| Compound | Symmetry | Method | Remark | θD from the mean sound velocity [K] | measured |
|---|---|---|---|---|---|
| Na3Ba3As2Bi | P-62m | DFT (PBEsol) | - | 218.4 | - |
| AlB2-type tantalum diboride | - | r2SCAN meta-GGA | - | 649.4 | Debye temperature 545 K |
| orthorhombic Ba-Ni-Ga compound BaNi₂Ga₅ | Immm | DFT (PBEsol) | - | 331.5 | - |
| TlMgSbBr6 | P312 | DFT (PBEsol) | - | 118.7 | - |
| rhombohedral cadmium mercury zinc telluride (CdHg₂Zn₂Te₅) | R3m | r2SCAN meta-GGA | - | 167.3 | - |
| orthorhombic Fe-Pt-Mn compound FePt₂Mn | Pmmm | rVV10 | not the ground state | 293.7 | - |
| orthorhombic Mn-Cu compound MnCu₂ | Cmcm | MACE-MPA-0 (machine-learned potential) | - | 339.3 | - |
| Ag7Pt | C2/m | DFT (PBEsol) | - | 238.5 | - |
| tetragonal calcium metaborate | I4/m | DFT (PBEsol) | - | 609.9 | - |
| monoclinic Mo-Mn-Cr-Co compound Mo₄Mn₅CrCo₂ | C2/m | r2SCAN meta-GGA | - | 553.5 | - |
| monoclinic ordered Hf₀.₅Zr₀.₅O₂ | Pm | HSEsol | - | 515.7 | - |
| cubic titanium dioxide | Fd3̄m | PBEsol+D3(BJ) | - | 352.6 | TiO2 (rutile, P42/mnm): Debye temperature 781 K (from elastic constants, averaged acoustic velocities) |
| orthorhombic lanthanum tungsten oxide (LaWO₄) | Cmmm | r2SCAN meta-GGA | - | 363.1 | - |
| orthorhombic tantalum iridium silicide (TaIrSi) | Pnma | DFT (PBEsol) | - | 405.9 | - |
| triclinic YBrClI | P1̄ | DFT (PBEsol) | - | 140.7 | - |
| LaGaO3 | Imma | DFT (PBEsol) | - | 465.0 | - |